{"compound": "Cu6Pb", "space_group": "R-3m", "method": "PET-OMAD-S (machine-learned potential)", "C11 [GPa]": 186.1, "C12 [GPa]": 94.31, "C13 [GPa]": 71.02, "C33 [GPa]": 82.25, "C44 [GPa]": 25.22}
{"compound": "LiGaSe2 (lithium gallium selenide)", "space_group": "P-4m2", "observed": "LiGaSe2 (Pna21): band gap = 3.65 eV (single crystal, 298 K)", "method": "HSE06 hybrid DFT", "calculated VBM–CBM gap [eV]": 2.36}
{"compound": "Y4AsN2Se", "space_group": "P2/m", "method": "PET-MAD-S 1.6 (machine-learned potential)", "mean atomic volume [Å^3/atom]": 18.9}
{"compound": "SnTe2 (tin ditelluride)", "space_group": "P-6m2", "method": "rev-vdW-DF2+SOC", "remark": "doubtful", "DOS within ~0.4 eV of E_F [states/eV per atom]": 0.566}
{"compound": "Sc4PdPt3", "space_group": "R-3m", "system": "lattice parameters set to Sc4PdNi3 values", "method": "GGA-PBEsol", "DOS within ~0.2 eV of E_F [states/eV per atom]": 0.627}
{"compound": "Hg4SnS4Te", "space_group": "R3m", "method": "MACE-MPA-0 (machine-learned potential)", "mean atomic volume [Å^3/atom]": 23.8}
{"compound": "ordered Li0.5Na0.5BiS2", "space_group": "P2/m", "method": "GGA-PBEsol", "Debye temperature (elastic) [K]": 262.0}
{"compound": "VB4", "space_group": "Immm", "system": "lattice parameters set to NbB4 values", "method": "GGA-PBEsol", "DOS within ~0.2 eV of E_F [states/eV per atom]": 0.367}
{"compound": "Ti3NbC2N2", "space_group": "R-3m", "system": "pressurized to 6 GPa", "method": "r2SCAN meta-GGA", "DOS within ~0.2 eV of E_F [states/eV per atom]": 0.356}
{"compound": "Ta2MoSe2Te4", "space_group": "P3m1", "method": "r2SCAN+rVV10", "mean atomic volume [Å^3/atom]": 25.9}
{"compound": "Na2LaSbSe4", "space_group": "P2/m", "method": "GGA-PBEsol", "theoretical density [g/cm³]": 4.867, "mean nearest-neighbour distance [Å]": 2.930, "a-axis lattice constant [Å]": 7.298, "unit-cell parameter b [Å]": 4.216, "cell parameter along the c axis [Å]": 7.321, "β (conventional cell) [degrees]": 109.5}
{"compound": "Zn4HgS2Te3", "space_group": "Cm", "method": "Stillinger-Weber (force field)", "mean atomic volume [Å^3/atom]": 25.8}